Formula; Symmetry; Case; Method; Remark; Result; measured
In2GaAl3P6; P-4m2; -2% equibiaxial strain in (110); PET-OMat-S (machine-learned potential); -; volume per atom 22.1 Å^3/atom; -
TiTaSiGe; Pmmm; -; PET-OMAD-S (machine-learned potential); -; lowest zone-center optical phonon frequency (negative if imaginary) -54.02 cm-1; -
Cu2InSb; P4/mmm; -; PET-OMat-S (machine-learned potential); -; formation energy 0.22 eV atom⁻¹; -
α-titanium aluminum carbide 312; -; +3% uniaxial deformation along [11-20]; LDA; -; average DOS within approximately ±0.4 eV of the Fermi level 0.331 states/eV per atom; -
Cs2Pb2Cl3Br3; P-4m2; -; PET-MAD-S 1.6 (machine-learned potential); without LO-TO splitting; highest phonon wavenumber at q = 0 (without LO–TO splitting) 217 cm-1; -
PtCu3; Pm-3m; -; PBE; -; volume per atom 13.0 Å^3/atom; -
BaAl2SnO6; P4/mmm; at a pressure of 12 GPa; PBEsol; -; "lattice parameter along the a axis 3.723 Å; length of lattice vector c 7.246 Å; calculated density 6.714 g/cm3; mean nearest-neighbour distance 1.972 Å; distance from tin to the closest atom in its first coordination shell 2.448 Å; maximum distance from Sn to its first-shell neighbors 2.632 Å"; -
rock-salt zirconium mononitride; Fm-3m; -; CHGNet 0.3.0 (machine-learned potential); -; bulk modulus K 220 GPa; bulk modulus = 248 GPa
TiMo2ReS8; P-6m2; +4.5% shear strain between [11-20] and [1-100]; optB88-vdW; doubtful; average DOS within approximately ±0.4 eV of the Fermi level 0.287 states/eV per atom; -
YScIn2N4; Cm; shear strain of +4.5% between the [001] and [010] directions; GW (G0W0@PBE); -; calculated direct band gap 1.710 eV; -
CoFe; Amm2; -; PBEsol; -; calculated electronic band gap 0.00 eV; CoFe (phase not stated): band gap = 0 eV (metallic, no gap)
InAlPSb; Pmm2; -; GW (G0W0@PBE); -; calculated electronic band gap 0.66 eV; -